Simulation summary

Compound & Symmetry & System & Method & Remark & Result \\
\hline
the gas-phase ligand exchange Mo((CH3)3CN)2(N(CH3)2)2 + AlH3 → MoH((CH3)3CN)2(N(CH3)2) + AlH2(N(CH3)2) & - & - & transition-state theory with Eckart tunneling on r2SCAN-D4//ωB97X-D3(BJ) (ωB97X-V for some structures) & not checked against measurements; in ωB97M-V at 300 °C it's limited by collisions, so only an upper bound; overstated, as the saddle lies below the reactants; the pair may be trapped as a complex & base-10 logarithm of the limiting high-pressure rate constant k∞ in cm³ molecule⁻¹ s⁻¹ at 100 °C -9.4; base-10 logarithm of the limiting high-pressure rate constant k∞ in cm³ molecule⁻¹ s⁻¹ at 200 °C -9.3; base-10 logarithm of the limiting high-pressure rate constant k∞ in cm³ molecule⁻¹ s⁻¹ at 300 °C -9.3; base-10 logarithm of the limiting high-pressure rate constant k∞ in cm³ molecule⁻¹ s⁻¹ at 400 °C -9.3 \\
zinc-blende Si0.5Ge0.5 & - & Co-for-Si substitution, an ordered alloy, charge -1, spin 1, about Cs symmetry, nucleus: Ge with 3 Si at 2.39 to 2.41 Å and 1 Co at 2.41 Å, 2.41 Å from the atom with the most spin & PBEsol on HSE06 geometries & rough, as it's sensitive to the k-mesh; the isotropic part lacks core polarization & isotropic component of the germanium-73 hyperfine tensor 5.22 MHz; uniaxial part (A∥ − A_iso)/2 of the Ge-73 hyperfine tensor 0.98 MHz \\
GeO2/Ge(001) interface & - & Ge atom (bonded to 5 O at 1.75 to 2.00 Å; 3.3 Å from the defect's centre; 2.9 Å into the amorphous GeO2 from the interface) at interstitial H (charge -1; 0.1 Å into the amorphous GeO2 from the interface) in a stack & r2SCAN ΔSCF on HSE06 geometries & atoms' shifts narrowly missed their lab check; one small model of the interface; includes a wider rearrangement of the stack; atoms move off their sites & change in the same atom's Ge 2p binding energy on introducing the defect -0.50 eV \\
gaseous NbF4(NEtMe) & - & name: (ethylmethylamido)tetrafluoroniobium & G0W0@ωB97X-D3(BJ)//ωB97X-D3(BJ) & not checked against measurements & binding energy of the occupied level numbered 13 from the HOMO, degenerate sets counted once 16.2 eV; binding energy of the occupied level numbered 14 from the HOMO, degenerate sets counted once 16.3 eV; binding energy of the occupied level numbered 15 from the HOMO, degenerate sets counted once 16.4 eV; binding energy of the occupied level numbered 16 from the HOMO, degenerate sets counted once 16.8 eV; binding energy of the occupied level numbered 17 from the HOMO, degenerate sets counted once 17.0 eV; binding energy of the occupied level numbered 18 from the HOMO, degenerate sets counted once 17.4 eV \\
HfS2 (P-3m1) with Ta on 11.1% of the Hf sites (1.7×10²¹ cm⁻³) & - & bulk layered crystal, periodic array of neutral dopants, at the undoped r2SCAN+rVV10 lattice & r2SCAN+rVV10 & not checked against measurements & mean lattice strain Δa/a on cell relaxation -0.505 %; relative change in lattice parameter c on relaxing the cell 0.073 %; eigenstrain perpendicular to the c axis -0.793 %; (Δa/a)/N_dopant -3.05 Å^3; theoretical Eg(strained) − Eg(unstrained) for the dopant-induced lattice strain alone -0.051 eV \\
α-Al2O3 & - & pair made of a Zr-for-Al substitution and a Zr-for-Al substitution, charge +1, spin 1/2, about D3 symmetry, nucleus: O with 3 Al at 1.85 to 2.00 Å and 1 Zr at 2.02 Å, 2.02 Å from the atom with the most spin, mean of 6 alike & HSE & the sign means little, as η is near 1 & oxygen-17 quadrupole coupling constant (QCC) 2.48 MHz; nuclear quadrupole coupling asymmetry η 0.90 \\
ZrSiO4 & I41/amd & N on O's site, net spin 0 μB at charge +1 and 1 μB at charge 0 & HSE & one charge is never the lowest (negative U); the same atoms are lower as another defect; a lower electronic state was found; such values missed their lab check & energy released on relaxing charge state +1 from the equilibrium geometry of charge state 0 to its own 2.13 eV; energy released on relaxing charge state 0 from the equilibrium geometry of charge state +1 to its own 4.58 eV \\
amorphous 2:3:1 indium-gallium-zinc oxide & - & Ga atom (bonded to 5 O and 1 H; to 5 O without the defect; 2.10 Å from the defect) at an O vacancy with one H 3.9 Å away (charge -1; as H on metal; the missing O was bonded to 1 In, 2 Ga and 1 Zn; the metals nearest to the vacant site are Zn at 1.5 Å, Ga at 1.8 Å, Ga at 2.1 Å, Zn at 2.6 Å and In at 3.6 Å) & r²SCAN & not checked against measurements; a learned potential made the glass; metals trap two of the electrons, and in HSE06 such forms are almost never as stable as charge +1; without the cell's charged background, about 0.2 eV higher per unit of positive charge; with the core hole its sign may differ & initial-state gallium 1s core-electron binding energy minus its mean value in the film without defects 0.16 eV; initial-state ΔBE(Ga 1s) vs. the same atom without the defect 0.34 eV \\
polar orthorhombic (Pca21) HfO2 with Y on 3.12% of the cation sites and F on 1.56% of the anion sites & - & stress-free, one quasi-random Hf31YO63F cell & r2SCAN+rVV10 & - & mean Z* of Y 3.98 e; mean Z* of Hf 5.19 e; mean Z* of O -2.59 e; mean Z* of F -1.55 e \\
N vacancy with added F near the Al2O3/GaN(0001) interface & - & Al2O3/GaN interface 1, gallium-polar (0001) orientation of the GaN, 1.5 Å into the GaN & r²SCAN & one site in one model; the defect moves or rebonds away from this site; includes a wider rearrangement of the stack; a lower state of another sort isn't counted; not checked against measurements & F passivation (binding) energy vs. interstitial F at 5.1 Å depth in GaN, EF − E_VBM = 0 in GaN, positive if bound 3.47 eV \\
4-atom Pd cluster on the Ir(111) surface & - & best structure from the search, no reaction with the substrate & r2SCAN+rVV10 & this method missed its lab check; this method wrongly makes the bulk metal magnetic & energy per atom above the bulk-metal reference 0.20 eV \\
hydroxylated wurtzite ZnO(0001) surface with 5.6 OH per nm² in bridge sites & - & C atom (in C4H10Ga; bonded to 2 H, C and Ga; one of 2 alike) of reacted GaEt3 (split into C4H10Ga (on O) and C2H5 (on Zn)), adsorbed at an areal density of 0.92/nm² & r2SCAN+rVV10 & the slab has an unscreened polarization field; other products may be lower & C-H bond length (min) 1.09 Å; C-H bond length (max) 1.10 Å; carbon–carbon bond length 1.53 Å; d(C–Ga) 1.98 Å; vertical distance above the highest heavy atom of the adsorbate-free surface 3.4 Å \\
low-cristobalite SiO2(101) with 4.9 Si–CH3 per square nanometre & - & etch step (*O)3Si(CH3) + HF(g) + HF(g) → (*O)2SiF(CH3) + *OH + HF(g) (HF breaking the Si-O back bond, with a second HF as the proton's relay), supercell cross-section 1.63 nm² & HSE06-D3(BJ)//r2SCAN+rVV10 with a ωB97M-V cluster correction & not checked against measurements; a better way to the gas may need less & desorption energy E_des of the volatile product 0.18 eV \\
aqueous conversion of [Y(C2H3O2)(OH)(H2O)5]⁺ (distorted dodecahedral, singlet, ligand bound by 2 carboxyl O) to [Y(C2H3O2)(OH)(H2O)4]⁺ (pentagonal bipyramidal, singlet, ligand bound by 2 carboxyl O) & - & balanced by liquid water; ligand, in any protonation state: acetate & LC-ωPBE-D3(BJ)/SMD//B3LYP-D4 with no outer waters & not checked against measurements & standard Gibbs energy change (ΔG°, 25 °C) -10.6 kJ mol⁻¹ \\
monoclinic ZrO2 & - & Co-for-Zr substitution, charge -2, spin 3/2, about C1 symmetry, nucleus: O with 3 Zr at 2.11 to 2.21 Å and 1 Co at 2.23 Å, 2.23 Å from the atom with the most spin & HSE & - & isotropic hyperfine parameter a for ¹⁷O -9.28 MHz; ¹⁷O anisotropic hfi parameter (A∥ − a)/2 -1.94 MHz; oxygen-17 quadrupole coupling constant (QCC) -0.72 MHz; nuclear quadrupole coupling asymmetry η 0.42; Voronoi atomic spin population ρ 0.024 electrons; local s-channel spin population (PAW-sphere projection) 0.003 electrons \\
cubic SrTiO3 & Pm-3m, No. 221 & Ar interstitial defect & r2SCAN with HSE06 band edges & the carriers may be the host's own; a lower state may be missing & highest thermodynamically stable charge state 2 e \\
amorphous In-Ga-Zn oxide (In:Ga:Zn = 5:1:6) & - & O atom (bonded to 2 In and 2 Zn; 3.74 Å from the defect) at an O vacancy with one H 3.3 Å away (charge -1; as H on metal; the missing O was bonded to 2 In and 2 Zn; the metals nearest to the vacant site are In at 1.6 Å, Zn at 1.8 Å, Zn at 2.0 Å, Zn at 2.3 Å and Zn at 3.6 Å) & r²SCAN & not checked against measurements; a learned potential made the glass; it may ionize in a larger cell; metals trap two of the electrons, and in HSE06 such forms are almost never as stable as charge +1; without the cell's charged background, about 0.2 eV higher per unit of positive charge; with the core hole its sign may differ & initial-state oxygen 1s core-electron binding energy minus its mean value in the film without defects -0.27 eV; initial-state ΔBE(O 1s) vs. the same atom without the defect 0.01 eV \\
OH/H-terminated Ge(100)-(2×1) (one of each per dimer, all OH on one side of the row) & - & etch step (*Ge)2(*GeH)Ge(OH) + H2O(g) + H2O(g) → (*Ge)(*GeH)Ge(OH)2 + *GeH + H2O(g) (H2O breaking the Ge-Ge back bond, with a second H2O as the proton's relay), at the Ge that loses its 2.45 Å bond, starting from O at 1.80 Å and Ge at 2.44, 2.45, 2.52 Å, 1.28 nm² surface cell & HSE06-D3(BJ)//r2SCAN+rVV10 & r2SCAN+rVV10 missed its lab check on barriers & E_act (adsorbed reactants → TS) 2.17 eV; energy of the transition state with respect to the infinitely separated reactants 0.83 eV; activation energy of the reverse reaction starting from the adsorbed products 0.94 eV \\
AuAl2 & Fm-3m, No. 225 & Sb diffusion by exchange with a vacancy, substitutional on the Al site, paired with V_Al & r²SCAN & - & net Bader charge of the Sb atom in the transition state 0.12 e; μ(Sb) at the transition state 0 μ_B; relaxation volume at the saddle point 8.9 Å^3; shortest Sb–Au separation in the transition-state geometry 2.61 Å; shortest Sb–Al separation in the transition-state geometry 3.03 Å \\
gaseous GaMe2(SiH3) & - & name: dimethyl(silyl)gallium & binary-encounter-Bethe (BEB) theory on G0W0 levels//ωB97X-D3(BJ) & not checked against measurements & Maxwellian electron-impact ionization rate coefficient at Te = 2 eV 4.4e-16 m³/s; Maxwellian electron-impact ionization rate coefficient at Te = 3 eV 3.5e-15 m³/s; Maxwellian electron-impact ionization rate coefficient at Te = 5 eV 2.2e-14 m³/s; Maxwellian electron-impact ionization rate coefficient at Te = 10 eV 1.1e-13 m³/s \\
ordered Ga0.125Al0.875N & Cm, No. 8 & Pt interstitial defect, chemically ordered alloy & G0W0@r2SCAN + r2SCAN relaxation energies & a lower state may be missing; spin-orbit coupling matters here, and is left out; less sure for a partly filled d or f shell; an unsure finite-size correction; a charge may not be stable; the host's gap may be too narrow; not converged with the cell's size; not checked against measurements & (+2/+3) level relative to the valence band maximum 0.87 eV; (+1/+2) level relative to the valence band maximum 1.25 eV \\
a single Ta adatom at a close-packed step of Pt(100) & - & - & transition-state theory on RPBE with r2SCAN+rVV10's prefactor & the same calculation in r2SCAN+rVV10 missed its lab check on barriers; the adatom is metastable, as it's lower once it enters or rearranges the surface & jump rate per path parallel to the step at its foot, 25 °C 3.8e-05 s⁻¹; jump rate per path parallel to the step at its foot, 100 °C 0.097 s⁻¹; jump rate per path parallel to the step at its foot, 250 °C 760 s⁻¹; jump rate per path parallel to the step at its foot, 400 °C 110000 s⁻¹ \\
reaction CH* → C* + H* on Al/Cu-terminated θ-CuAl2(101) & - & - & r2SCAN+rVV10//rev-vdW-DF2 & the same calculation in rev-vdW-DF2 missed its lab check & activation energy from the adsorbed reactant 1.44 eV \\
gas-phase ligand exchange Pt(CH3)2(cod) + BCl3 → Pt(CH3)(cod)Cl + BCl2CH3 & - & cod: 1,5-cyclooctadiene & ωB97X-D3(BJ) & - & newly formed Pt–Cl bond distance in product 1 2.31 Å; Pt-Cl Mayer BO (bond formed, product 1) 0.78; partial atomic charge (Hirshfeld) on Pt in product 1 0.39 e; interatomic distance R(B-C) of the newly created bond in the second product 1.56 Å; B-C Mayer BO (bond formed, product 2) 1.21; net charge on B in the second product from Hirshfeld population analysis 0.18 e \\
thermal ALD growth of Rh on the Rh(211) surface with (η5-C5H5)Rh(η4-C4H6), O3 and H2 pulsed in that order & - & doses: 10 Pa for 2 s then 100 Pa for 10 s then 100 Pa for 10 s, with 5 s purges & a mean-field microkinetic model on rev-vdW-DF2 (worse than guessing on published processes) & this model missed its lab check; every site acts as a step edge in the model; the precursor already loosens a ligand as it lands; the model has no sink for the precursor's carbon, so any that stays limits growth; no sign that the precursor is stable; saturation is unsure, as dense layers rebuild the surface; the precursor may go on decomposing, so the real window may end far lower; the film may be impure & ALD process window, max. temperature (50–400 °C scanned) 400 °C \\
cubic Y2O3 & Ia-3, No. 206 & Al-for-Y substitution, charge -1, spin 1/2, on the Y site with 6 O at a mean 2.28 Å, about C1 symmetry, nucleus: O with 4 Y at 2.21 to 2.28 Å, 4.14 Å from the atom with the most spin & r2SCAN on HSE06 geometries & the sign means little, as η is near 1 & oxygen-17 quadrupole coupling constant (QCC) -0.90 MHz \\
Sn_5 cluster on the clean TiC(100) surface & - & best structure from the search, no reaction with the substrate & GGA-PBEsol & the same calculation in r2SCAN+rVV10 missed its lab check; a larger cell may hold a lower, longer shape & energy gain per atom on clustering of isolated adatoms (positive if clustering is favourable) 0.94 eV; energy cost of splitting off one atom as an isolated adatom 0.84 eV; reaction energy for dissociation into adsorbed fragments of 3 and 2 atoms 0.98 eV \\
HCOOH(ads) → HCOO(ads) + H(ads) on Mo(321) at a C6H6 precoverage of 1.2 nm⁻² & - & cell cross-section 1.67 nm^2 & optB88-vdW//rev-vdW-DF2 & the same calculation in rev-vdW-DF2 missed its lab check on clean surfaces' barriers; the clean surface's cell may differ in width & coverage-induced shift of the transition-state energy from its clean-surface value, both relative to the gas phase -0.24 eV \\
Si dangling bond with back-bonds to two Si and one Ge near the interface between the HfO2/SiO2 bilayer and Si0.5Ge0.5(001) pseudomorphic to Si & - & 0.5 Å into the Si0.5Ge0.5 from interface 1, the upper (001) face of Si0.5Ge0.5 against SiO2, total charge 0, reaction: Si-H → bare Si + H in a nearby bond & r2SCAN + harmonic transition-state theory & one path at one site in one model; the products have a lower arrangement; only H's modes are counted; no tunnelling; the same calculation in HSE06 missed its lab check & kinetic isotope effect on the reverse rate constant, kH/kD, at 125 °C 2.0; kinetic isotope effect on the reverse rate constant, kH/kD, at 400 °C 1.6 \\
glassy GeSe2 & - & reaction Ge-Se + H2 → Ge-H + H-Se of one molecule with one Ge-Se bond, one site chosen for a low-lying TS, d(Ge–Se) = 2.56 Å, ∠Ge–Se–Ge = 111°, 2 Se on the attacked Ge, 2 Ge on the leaving Se & r2SCAN+rVV10 & a learned potential made the glass; other bonds change too; the highest of 2 saddles; rough, as the saddle's unstable mode wasn't resolved; a higher saddle may lie on the way & ZPE correction to the TS energy (relative to the gas-phase molecule and the empty glass) 0.09 eV \\
clean NiAl(110) surface & - & ordered monolayer of the carboxylic acid C5H10O2 (R-COOH → RCOO* + ½ H2, R = butyl) & rev-vdW-DF2 & this kind of calculation missed its lab check & molecular surface concentration (3.46 or 4.33, whichever has the lower energy per molecule) 4.33 molecules/nm² \\
HfO2/SiO2 on strained Si0.75Ge0.25(001) with the in-plane lattice constant of Si & - & O atom (bonded to 2 Si at 1.61 to 1.64 Å with an angle of 128°; 3.8 Å from the defect's centre; 0.9 Å into the amorphous SiO2 from the Si0.75Ge0.25/SiO2 interface at the channel's upper face) at P on Si's site with added H (charge 0; 1.9 Å into the Si0.75Ge0.25 from the Si0.75Ge0.25/SiO2 interface at the channel's upper face) in a stack & HSE & one small model of the interface; the alloy is an ordered stand-in & O IAO charge (ground state) -0.91 e \\